bare alpha-Al₂O₃ (0001), surface Al atom (bonded to 3 O, and to F of the adsorbate; 0.3 Å above the adsorbate-free surface's top heavy atom) beside intact adsorbed ClF3, coverage = 0.73/nm2
functional: PBEsol ΔSCF on r2SCAN+rVV10 geometries
remark: its lab check passed, but had no case like this; its calibration, in a metal, may not carry over; at best metastable, as a reacted form is lower
Al 2p3/2 XPS peak position on a binding-energy scale zeroed at the adsorbate-free surface's vacuum level and calibrated with one measured line: 78.59 eV

adsorbate-free Al (111) facet, surface Al atom (bonded to 6 Al, and to Cl and Ti of the adsorbate; 0.3 Å above the adsorbate-free surface's top heavy atom; one of 2 alike) beside intact adsorbed TiCl4, coverage = 0.91/nm2
functional: RPBE ΔSCF on r2SCAN+rVV10 geometries
remark: its lab check passed, but had no case like this
Al 2p3/2 binding energy (referenced to the Fermi level, calibrated to one measured line): 73.13 eV
XPS chemical shift of Al 2p3/2 from the substrate component: 0.49 eV

amorphous SiO2 with 4.1 Si-CH3 per nm², Al atom (bonded to 2 C and Cl, and to O of the surface) of intact adsorbed AlMe2Cl, coverage 0.69 per nm²
functional: r2SCAN ΔSCF on r2SCAN+rVV10 geometries
remark: its lab check passed, but had no case like this; one small patch, and a learned potential made the glass; its calibration, in a metal, may not carry over
Al 2p3/2 XPS peak position on a binding-energy scale zeroed at the adsorbate-free surface's vacuum level and calibrated with one measured line: 78.24 eV

bare RuAl(110), surface Al atom (bonded to 6 Ru and 3 Al, and to Sn of the adsorbate; 0.1 Å below the adsorbate-free surface's top heavy atom; one of 2 alike) beside intact adsorbed Sn(NMe2)4, coverage 1.00 per nm²
functional: RPBE ΔSCF on r2SCAN+rVV10 geometries
remark: its lab check passed, but had no case like this; partly dissociated, with a bond stretched by over 18%; its calibration, in a metal, may not carry over; at best metastable, as a reacted form is lower
Al 2p3/2 binding energy (referenced to the Fermi level, calibrated to one measured line): 71.83 eV

clean NiAl(110), surface Al atom (bonded to 6 Ni and 4 Al, and to N of the adsorbate; 0.1 Å above the adsorbate-free surface's top heavy atom) beside intact adsorbed NO, coverage = 1.08/nm2
functional: PBEsol ΔSCF on r2SCAN+rVV10 geometries
remark: its lab check passed, but had no case like this; its calibration, in a metal, may not carry over
Al 2p3/2 binding energy (referenced to the Fermi level, calibrated to one measured line): 72.96 eV

clean AlN(101̄0), surface Al atom (bonded to 3 N, and to C of the adsorbate; 0.2 Å above the adsorbate-free surface's top heavy atom) beside reacted SiHMe3 (split into C2H7Si (on Al and N) and CH3 (on Al)), coverage = 1.08/nm2
functional: PBEsol ΔSCF on r2SCAN+rVV10 geometries
remark: its lab check passed, but had no case like this; its calibration, in a metal, may not carry over; other products may be lower
Al 2p3/2 XPS peak position on a binding-energy scale zeroed at the adsorbate-free surface's vacuum level and calibrated with one measured line: 77.84 eV